First-principles data

Calculations on the rhombohedral Hf₂WTiC₄ (11-20) surface (space group R3m, no. 160) (6.3 Å film) with DFT-PBEsol yield a γ_surf of 3.5 J m-2.
Calculations on the tetragonal Fe₅PtPd₃Ni (1 1 0) surface (space group P4mm, no. 99) (3.7 Å film) with DFT-PBEsol yield a γ_surf of 2.3 J m-2.